First-principles data

ZrRuS (F-43m) / WC / density of states within about 0.2 eV of the Fermi level: 0.128 states/eV per atom
scandium disilicide (ScSi2) (Cmcm), lattice fixed to that of ScGe2 / DFT-HSE06 / density of states within about 0.2 eV of the Fermi level: 0.324 states/eV per atom
A15 AuV3 (Pm-3n), (110)-plane biaxial strain: -0.8% / DFT-HSE06 / density of states within about 0.2 eV of the Fermi level: 0.760 states/eV per atom / energy relative to the unstrained cell: 2.221 meV/atom / mean in-plane stress, positive in tension: -3.183 GPa
TaPt2SSe5 (P3m1) / rVV10 / density of states within about 0.2 eV of the Fermi level: 0.303 states/eV per atom
hafnium monosulfide (HfS) (F-43m) / MS1 / density of states within about 0.2 eV of the Fermi level: 1.167 states/eV per atom / mean Fermi velocity: 3.356 10⁵ m/s / energy relative to the P-6m2 structure: 793.7 meV/atom
Ga2AlN2Sb (Cm) / DFT-r2SCAN / density of states within about 0.2 eV of the Fermi level: 0.197 states/eV per atom
L12 FeNi3 (Pm-3m), (001)-plane biaxial strain: +2.4% / optB88-vdW / density of states within about 0.2 eV of the Fermi level: 0.830 states/eV per atom / mean Fermi velocity: 2.640 10⁵ m/s / spin polarisation near the Fermi level: -63.54 % / largest spin moment on one atom: 2.858 μB / energy relative to the unstrained cell: 9.171 meV/atom / mean in-plane stress, positive in tension: 5.088 GPa; vs measured: unstrained FeNi3 (Cu3Au type (L1_2), Pm-3m): ordered moment = 2.97 μB (for Fe, 298 K, neutron diffraction and magnetization)
ZrNi2P2 (zirconium nickel phosphide) (I4/mmm), +1% biaxial strain parallel to (100), zero out-of-plane strain / DFT-r2SCAN / density of states within about 0.2 eV of the Fermi level: 0.376 states/eV per atom / energy relative to the unstrained cell: 3.562 meV/atom / mean in-plane stress, positive in tension: 4.109 GPa
intermetallic HfNbV4 (F-43m) / DFT-r2SCAN / density of states within about 0.2 eV of the Fermi level: 1.897 states/eV per atom
niobium dioxide (NbO2) (P42/mnm), lattice fixed to that of TiO2 / DFT-r2SCAN / density of states within about 0.2 eV of the Fermi level: 0.589 states/eV per atom
NbMoSi4 (C2/m) / DFT-HSE06 / density of states within about 0.2 eV of the Fermi level: 0.226 states/eV per atom
PMCA CZTS / optB86b-vdW / density of states within about 0.2 eV of the Fermi level: 0.090 states/eV per atom / energy relative to the I-4 structure: 3.35 meV/atom
intermetallic WCu5Al4 (P4/mmm), lattice fixed to that of WRu5Al4 / DFT-r2SCAN / density of states within about 0.2 eV of the Fermi level: 0.274 states/eV per atom
intermetallic ScNb2Mn3 (P4/mmm), at 4 gigapascals / r2SCAN+SOC (remark: doubtful: the cells may be in different spin or electronic states, so their differences needn't come from the stated change) / density of states within about 0.2 eV of the Fermi level: 0.936 states/eV per atom / largest spin moment on one atom: 3.172 μB / largest orbital moment on one atom, in size: 0.018 μB
intermetallic Nb3Ru (Fm-3m) / DFT-PBEsol / density of states within about 0.2 eV of the Fermi level: 0.547 states/eV per atom / mean Fermi velocity: 5.514 10⁵ m/s / shear modulus (Hill average): 95.75 GPa / Young's modulus (Hill average): 251.6 GPa / elastic constant C11: 398.5 GPa / elastic constant C12: 138.6 GPa
intermetallic BaMgIn3 (I-4m2), (001)-plane biaxial strain: -1% / r2SCAN-L / density of states within about 0.2 eV of the Fermi level: 0.312 states/eV per atom / mean in-plane stress, positive in tension: -0.775 GPa